DFT results

ScMgHf14C8N8 (space group Pm), (101) surface / r2SCAN meta-GGA / γ_surf: 1.72 J m⁻²
SrLa22ThOTe47 (space group #1) / r2SCAN meta-GGA / density: 6.63 g/cm^3 / E_compound − E_competing phases: 47 meV/atom / cohesive energy (E_coh): 4.45 eV atom⁻¹
Ge20Sb3I4 (space group #223) / r2SCAN+rVV10 / density: 5.99 g/cm^3 / E_compound − E_competing phases: 34 meV/atom / cohesive energy (E_coh): 3.58 eV atom⁻¹ / density of states at the Fermi level: 0.44 per eV per atom
BaSrSb2O6 (space group R3) / r2SCAN meta-GGA / net magnetization: 0.00 μB/atom
Li2PdAu (space group #225) / r2SCAN meta-GGA / volume: 13.6 Å³/atom
Cu2Te (0001) surface (space group #164) / r2SCAN meta-GGA / γ_surf: 0.06 J m⁻²
phenacite-type LiZnAsO4, neutral oxygen-site vacancy / r2SCAN meta-GGA / net moment change per monovacancy (ΔM_vac): 0.00 μB
Cs2Ge2Se5 (space group #121) / r2SCAN+rVV10 / calculated bandgap: 2.06 eV
SrAg2SiS4 (space group I222) / DD-RSH-CAM with spin-orbit coupling / calculated DD-RSH-CAM E_g(min. direct) − E_g(fundamental): 0.41 eV
B2CS (space group I-42d), (101) surface / r2SCAN meta-GGA (remark: may be polar) / γ_surf: 1.92 J m⁻²
LaBiW2O9 (space group C2/c) / r2SCAN meta-GGA / bulk elastic modulus: 34 GPa
ordered GaSe0.5S0.5 (0001) surface (space group #160) / r2SCAN+rVV10 / γ_surf: 0.13 J m⁻²
Ba2Cu3CoS4 (space group #21) / GGA-PBEsol / density: 6.00 g/cm^3 / E_compound − E_competing phases: 152 meV/atom / density of states at the Fermi level: 0.58 per eV per atom
ZnAlIO6 (space group #163) / r2SCAN meta-GGA / E_ST (hole): 0.71 eV / ε_STH − ε_VBM: 1.89 eV
Ga3IO8 (space group #113) / r2SCAN+rVV10 / density: 6.23 g/cm^3 / E_compound − E_competing phases: 40 meV/atom / cohesive energy (E_coh): 4.19 eV atom⁻¹
TaIr8 (space group #139) / r2SCAN meta-GGA / density: 21.84 g/cm^3 / E_compound − E_competing phases: 57 meV/atom / cohesive energy (E_coh): 7.49 eV atom⁻¹ / density of states at the Fermi level: 0.75 per eV per atom
KBa3Sn2TaO10 (space group #123) / a learned potential, on slabs that it relaxed and DFT didn't / weighted surface energy ⟨γ⟩ from the Wulff construction (slabs optimised with an ML potential, not with DFT): 0.79 J m⁻² / area fraction of the dominant facet family in the Wulff shape (MLIP-relaxed slabs, no DFT relaxation): 59 % / flatness of the equilibrium crystal shape from slabs relaxed with a machine-learning potential rather than DFT: 2.78 / equilibrium crystal shape (ECS) elongation from MLFF-relaxed slabs without DFT relaxation: 1 / sphericity Ψ of the Wulff construction from slabs optimized with a machine-learned interatomic potential and not with DFT: 0.75
Cu5AuGa2Al4O12 (space group #10) / r2SCAN meta-GGA / net magnetization: 0.00 μB/atom
Ca2Ni7Rh3 (space group #191) / r2SCAN meta-GGA / density: 7.58 g/cm^3 / E_compound − E_competing phases: 117 meV/atom / cohesive energy (E_coh): 4.50 eV atom⁻¹ / density of states at the Fermi level: 1.12 per eV per atom
BeGaSiBN4 (space group I-4), interstitial Na / r2SCAN, against HSE06's band edges / depth of the donor charge transition level from the CBM: 0.63 eV / ionization energy of the deepest defect level, measured from the nearer band edge: 0.63 eV
LiYMgBN3 (space group #156) / r2SCAN meta-GGA / ε_∞ (r2SCAN): 4.66
Ti3Si3As2Te (space group Pmmn) / r2SCAN meta-GGA / net magnetization: 0.00 μB/atom
ZnTi2O4F2 (space group C2) / HSE06 hybrid DFT / calculated lowest direct bandgap: 4.96 eV
CeRhAuSi (space group #63) / r2SCAN meta-GGA / highest magnetic moment on any atom: 0.97 μB / magnetization: 0.00 T / magnitude of the spin polarization at the Fermi level: 0.00 % / energetic preference for ferromagnetism over the lowest-lying alternative ordering: -6 meV per magnetic atom
Ti20S21 (space group #25) / r2SCAN+D3 / E_exf per unit area: 44.1 meV/Å² / exfoliation energy per unit area without the van der Waals term: 9.2 meV/Å²
inverse perovskite Ba3SiO / r2SCAN+rVV10 / volume: 31.2 Å³/atom
B2TeF6 (space group #4) / r2SCAN+rVV10 / calculated bandgap: 1.90 eV
Ba16GdSc15O40 (space group #1) / r2SCAN meta-GGA / E_f: -3.38 eV atom⁻¹
VRh6Zn5 (space group Cmmm), (010) surface / the study of adsorption in HSE06+D4 (starting from r2SCAN's structures) / adsorption energy of hydrogen from HSE06 with the D4 dispersion correction: -0.74 eV / adsorption energy E_ads of CO calculated using HSE06 with the D4 dispersion correction: -2.10 eV / HSE06+D4 adsorption energy difference ΔE_H* − ΔE_CO*: 1.36 eV
chalcopyrite LiGaTe2 (space group I-42d) / HSE06 hybrid DFT / calculated bandgap: 2.52 eV; vs measured: band gap = 2.41 eV (chalcopyrite, single crystal, 298 K)
AlSi3AsSe6 (space group #160) / r2SCAN+rVV10 / E_f: -0.47 eV atom⁻¹
HgBe7Te8 (space group #6) / r2SCAN+rVV10 / E_compound − E_competing phases: 36 meV/atom